Computed values

formula & symmetry & case & method & result & experimental value \\
\hline
YTeI & P4/nmm & - & HSEsol & calculated bandgap 1.42 eV & - \\
orthorhombic GaAl$_2$Sb$_3$ & C222$_1$ & - & r2SCAN meta-GGA & ρ 4.613 g/cm³; average nearest-neighbor distance 2.667 angstrom; cell length a 6.168 angstrom; lattice parameter b 18.50 angstrom; cell parameter along the c axis 6.170 angstrom; mean distance d$_{avg}$ of the 4 nearest atoms from the Sb site 2.671 angstrom & - \\
orthorhombic MnSe & Cmc2$_1$ & - & r2SCANh & calculated bandgap 3.26 eV & MnSe (NaCl type, Fm-3m): band gap = 2.5 eV \\
tetragonal Ca$_3$AlO$_4$F & I4/mcm & - & optB88-vdW & calculated direct gap E$_g$,dir 5.149 eV & - \\
Ru3Ir & P63/mmc & - & DFT (PBEsol) & V/N 13.5 Å^3/atom & - \\
tetragonal Ti$_2$Sn & I4/mmm & - & N12 & basal-plane ρλ 19.98 10⁻¹⁶ Ω m²; product of resistivity and electron mean free path along the c direction 12.29 10⁻¹⁶ Ω m² & - \\
GaSi3C3N & Pm & - & SCAN+rVV10 & enthalpy of formation -0.44 eV per atom & - \\
In2Ga3P3As2 & R3m & +1% biaxial strain in the (11-20) plane & MACE-MPA-0+D3(BJ) (machine-learned potential) & energy difference ΔE with respect to the unstrained lattice 1.958 meV atom⁻¹; mean biaxial stress (tension positive) 1.321 GPa & - \\